r²SCAN run on BaMg5P4 [P-3m1, no. 164], +1.5% uniaxial strain along [1-100] finished: lattice constant a = 4.296 Å, lattice constant c = 14.12 Å, density = 2.847 g/cm³, mean distance to the nearest neighbour = 2.673 Å, shortest distance from P to its first shell of neighbours = 2.576 Å, longest distance from P to its first shell of neighbours = 2.980 Å